{"formula": "amorphous InGaZnO4 of low density (5.53 g/cm³)", "case": "Ga atom (bonded to 4 O; 3.90 Å from the defect) at an O vacancy holding one H (charge -1; as H on metal; the missing O was bonded to 1 In, 1 Ga and 1 Zn; nearest metals Zn at 1.8 Å, In at 2.4 Å, Ga at 2.8 Å, In at 2.9 Å and Zn at 3.0 Å)", "xc": "HSE06 on r2SCAN geometries", "remark": "such values missed their lab check; a learned potential made the glass; metals trap two of the electrons, and in HSE06 such forms are almost never as stable as charge +1; includes a lasting rearrangement of the glass", "C_Q (e²qQ/h) of ⁷¹Ga [MHz]": -21.1}